DFT results

- a-Si0.64Al0.16B0.1Ca0.1OxNy (N/(N+O) = 0.28): r2SCAN+rVV10 (remark: a learned potential made the glass) dens. 2.733 g cm⁻³, Young's modulus 117 GPa, cation coordination number (mean) 4.19, avg. bond length 1.803 Å, E_form -2.43 eV atom⁻¹
- amorphous Zr53Hf32Si15 oxynitride with 38% N: r2SCAN+rVV10 (remark: a learned potential made the glass) dens. 6.609 g cm⁻³, Young's modulus 141 GPa, cation coordination number (mean) 5.80, avg. bond length 2.102 Å, E_form -2.77 eV atom⁻¹